Simulation summary

At the DFT-PBEsol level, ordered Cd0.5Zn0.5S(11-20) surface [R3m, No. 160] (thickness t = 11.8 Å) shows a computed band gap of 1.80 eV.